| compound | space group | method | ΔE(VB1–VB2) [eV] |
|---|---|---|---|
| BaSm2Se4 | Pnma | r²SCAN+rVV10 | 0.03 |
| RbCaI3 | Cmcm | r²SCAN+rVV10 | 0.00 |
| LaGe3N5 | P212121 | DFT (r2SCAN) | 0.00 |
| Rb3Sr2BiO6 | C2/m | DFT (r2SCAN) | 0.01 |
| AgPN2 | I-42d | DFT (r2SCAN) | 0.13 |
| C13H9ClOS | P21 | r²SCAN+rVV10 | 0.00 |
| C12H11NO6 | P-1 | r²SCAN+rVV10 | 0.00 |
| Sr4BiAsI2 | P2/m | r²SCAN+rVV10 | 0.20 |
| MgHgCd2S4 | I-42m | r²SCAN+rVV10 | 0.00 |
| C4H12N2S2Zn | C2/c | r²SCAN+rVV10 | 0.00 |
| Ca3Nb4O12F2 | R-3m | DFT (r2SCAN) | 0.02 |
| PbUZrO6 | P-31c | DFT (r2SCAN) | 0.74 |